DFT results

Within DFT (r2SCAN), ZnNi₂Sr (R3̄m) is found to have a wavelength of the reflectance dip of 600 nm and a reflectivity at the bottom of the spectral dip of 49 %.
Fe₂Zr₅ (C2/c) was studied in DFT (r2SCAN), where its N(EF) equals 1.02 per eV per atom.
Rh₂MgSc (Fm3̄m) was studied in DFT (r2SCAN), where its formation enthalpy equals -0.84 eV per atom.
Within DFT (r2SCAN), Ru₂Zn₃La₄Sr₆O₂₀ (P1) is found to have a volume of 13.9 Å^3/atom.